Simulation summary

With r²SCAN, we obtain for Ca$_2$ZnAl in Fm$\bar{3}$m, no. 225 a Bader volume averaged over Ca sites of 15.3 Å3, a Bader volume averaged over Zn sites of 31.5 Å3 and a Bader volume averaged over Al sites of 38.8 Å3.

With r2SCAN+rVV10, we obtain for BaHfCl$_6$ in C2/c, no. 15 a Bader volume averaged over Ba sites of 25.9 Å3, a Bader volume averaged over Hf sites of 11.3 Å3 and a Bader volume averaged over Cl sites of 31.5 Å3.

With r²SCAN, we obtain for Zn$_4$Ga$_5$Al$_2$ in Immm, no. 71 a Bader volume averaged over Zn sites of 15.4 Å3, a Bader volume averaged over Ga sites of 19.0 Å3 and a Bader volume averaged over Al sites of 14.1 Å3.

With r²SCAN, we obtain for YCu$_2$O$_4$ in C2/c, no. 15 a Bader volume averaged over Y sites of 11.8 Å3, a Bader volume averaged over Cu sites of 9.2 Å3 and a Bader volume averaged over O sites of 11.4 Å3.

With r²SCAN, we obtain for V$_4$FeRu$_5$ in P4/mmm, no. 123 a Bader volume averaged over V sites of 9.2 Å3, a Bader volume averaged over Fe sites of 10.6 Å3 and a Bader volume averaged over Ru sites of 17.3 Å3.

Calculations on Zr$_6$Ru$_5$Cu in Immm, no. 71 with r²SCAN yield a Bader volume averaged over Zr sites of 13.4 Å3, a Bader volume averaged over Ru sites of 22.1 Å3 and a Bader volume averaged over Cu sites of 16.7 Å3.

Calculations on Rb2Mg(H2P2O7)2·2H2O in P-1 with r²SCAN yield a Bader volume averaged over Rb sites of 27.1 Å3, a Bader volume averaged over Mg sites of 4.6 Å3, a Bader volume averaged over H sites of 1.5 Å3, a Bader volume averaged over P sites of 2.9 Å3 and a Bader volume averaged over O sites of 17.5 Å3.

With r2SCAN+rVV10, we obtain for SeIBr in Cm, no. 8 a Bader volume averaged over Se sites of 27.6 Å3, a Bader volume averaged over I sites of 42.6 Å3 and a Bader volume averaged over Br sites of 38.6 Å3.

Calculations on Sc$_4$IrZn$_2$Al in R$\bar{3}$m, no. 166 with r²SCAN yield a Bader volume averaged over Sc sites of 11.5 Å3, a Bader volume averaged over Ir sites of 31.0 Å3, a Bader volume averaged over Zn sites of 21.4 Å3 and a Bader volume averaged over Al sites of 25.3 Å3.

Calculations on Th$_6$Mn$_{23}$ in Fm$\bar{3}$m, no. 225 with r²SCAN yield a Bader volume averaged over Th sites of 26.0 Å3 and a Bader volume averaged over Mn sites of 16.3 Å3.

With r²SCAN, we obtain for FeRh6Ga in C2/m a Bader volume averaged over Fe sites of 9.9 Å3, a Bader volume averaged over Rh sites of 14.7 Å3 and a Bader volume averaged over Ga sites of 10.9 Å3.

With r²SCAN, we obtain for Bi$_3$OsO$_7$ in P2$_1$, no. 4 a Bader volume averaged over Bi sites of 18.0 Å3, a Bader volume averaged over Os sites of 11.1 Å3 and a Bader volume averaged over O sites of 13.4 Å3.

Calculations on Zn$_2$TeF$_8$ in C2/m, no. 12 with r²SCAN yield a Bader volume averaged over Zn sites of 8.8 Å3, a Bader volume averaged over Te sites of 13.2 Å3 and a Bader volume averaged over F sites of 14.2 Å3.

With r²SCAN, we obtain for LaHfSn in P4/nmm a Bader volume averaged over La sites of 27.0 Å3, a Bader volume averaged over Hf sites of 21.8 Å3 and a Bader volume averaged over Sn sites of 37.6 Å3.

Calculations on Cu$_8$ZnIn$_2$ in Immm, no. 71 with r²SCAN yield a Bader volume averaged over Cu sites of 12.9 Å3, a Bader volume averaged over Zn sites of 11.7 Å3 and a Bader volume averaged over In sites of 18.5 Å3.

Calculations on C$_{16}$H$_{12}$N$_6$O$_6$ in P2$_1$/c, no. 14 with r2SCAN+rVV10 yield a Bader volume averaged over C sites of 8.3 Å3, a Bader volume averaged over H sites of 3.6 Å3, a Bader volume averaged over O sites of 17.5 Å3 and a Bader volume averaged over N sites of 16.1 Å3.

With r²SCAN, we obtain for LiAc$_4$AgO$_8$ in Cmmm, no. 65 a Bader volume averaged over Li sites of 4.0 Å3, a Bader volume averaged over Ag sites of 16.6 Å3, a Bader volume averaged over Ac sites of 21.4 Å3 and a Bader volume averaged over O sites of 15.1 Å3.

With r2SCAN+rVV10, we obtain for TlScGeCl6 in P312 a Bader volume averaged over Tl sites of 32.4 Å3, a Bader volume averaged over Sc sites of 9.7 Å3, a Bader volume averaged over Ge sites of 16.1 Å3 and a Bader volume averaged over Cl sites of 32.6 Å3.

Calculations on Cu2U3O8(CO3)2(OH)2·4H2O in P-1 with r2SCAN+U+rVV10 yield a Bader volume averaged over Cu sites of 9.8 Å3, a Bader volume averaged over U sites of 14.2 Å3, a Bader volume averaged over H sites of 1.7 Å3, a Bader volume averaged over C sites of 3.3 Å3 and a Bader volume averaged over O sites of 15.3 Å3.

With r2SCAN+U+rVV10, we obtain for Fr$_2$CrBr$_4$ in I4/mmm, no. 139 a Bader volume averaged over Fr sites of 43.0 Å3, a Bader volume averaged over Cr sites of 12.4 Å3 and a Bader volume averaged over Br sites of 37.4 Å3.

With r2SCAN+U, we obtain for CoMn$_2$O$_4$ in P1, no. 1 a Bader volume averaged over Co sites of 10.4 Å3, a Bader volume averaged over Mn sites of 8.4 Å3 and a Bader volume averaged over O sites of 12.3 Å3.

With r²SCAN, we obtain for NbMn$_2$Al$_5$ in I4/mmm, no. 139 a Bader volume averaged over Nb sites of 20.7 Å3, a Bader volume averaged over Mn sites of 16.3 Å3 and a Bader volume averaged over Al sites of 12.5 Å3.

With r²SCAN, we obtain for CaAu2AlSi in I-4m2 a Bader volume averaged over Ca sites of 14.1 Å3, a Bader volume averaged over Au sites of 30.0 Å3, a Bader volume averaged over Al sites of 7.7 Å3 and a Bader volume averaged over Si sites of 16.4 Å3.

With r²SCAN, we obtain for RaHfTeO$_6$ in P$\bar{3}$1c, no. 163 a Bader volume averaged over Ra sites of 30.4 Å3, a Bader volume averaged over Hf sites of 10.3 Å3, a Bader volume averaged over Te sites of 8.6 Å3 and a Bader volume averaged over O sites of 16.7 Å3.